Simulation summary

Q: What does GW (G₀W₀@PBEsol) give for orthorhombic Li3Ta2NbCo3Al3 [Imm2]?
A: The calculated band gap is 0.9 eV.

Q: What does HSE06 give for a (10-11) film of Ta6Mo (about 8 Å thick ({653} on the underlying cubic axes), with Hf for the outermost Ta)?
A: The calculated band gap is 0.0 eV.